DFT results

AlN(10-10), with one NH2 on each top Al and one H on each top N, reaction N-AlEt2* + NH3 + NH3 → N-AlEt(NH2)* + C2H6 + NH3 (co-reactant's ligand exchange; following N-H* + AlEt3 → N-AlEt2* + C2H6; the grafted Al is bonded to one N and one NH2 of the surface), 0.93 nm² cell / r²SCAN+rVV10 / formed Al-N bond length in the final state (FS): 1.80 angstrom
a-Al$_2$O$_3$ with an OH site density of 7.2 sites/nm², reaction OH* + triazole → C2H2N3* + H2O (triazole = 1,2,4-triazole), surface cell area 1.11 nm² / r²SCAN+rVV10 (remark: one patch of a glass that a learned potential made; other bonds change too; the slab has a lower form) / final-state (FS) bond length of the new Al–N bond: 2.08 angstrom
clean GaN(000-1)-(2×2) with Ga adatoms, reaction AlCl3(g) → AlCl2* + Cl* (dissociative adsorption; AlCl2 goes to the N rest atom and Cl to the Ga adatom) at an adatom and the nearest rest atom (bare Ga and bare N), 1.05 nm² supercell / r²SCAN+rVV10 / formed Al-N bond length in the final state (FS): 1.90 angstrom / formed Cl-Ga bond length in the final state (FS): 2.13 angstrom
amorphous Si$_3$N$_4$ film surface with NH$_2$ and NH site densities of 4.3 and 4.3 nm⁻², respectively, reaction AlH3(NMe3) → AlH3* + NMe3 (AlH3(NMe3) = trihydrido(trimethylamine)aluminium), surface cell area 1.16 nm² / r²SCAN+rVV10 (remark: its edge-sharing tetrahedra may be unusually reactive; one patch of a glass that a learned potential made; the slab has a lower form) / final-state (FS) bond length of the new Al–N bond: 1.99 angstrom